Calculations on CsCd4P2As (No. 123) with HSE06 hybrid DFT (remark: without LO-TO splitting) yield a top optical phonon of 260 cm-1.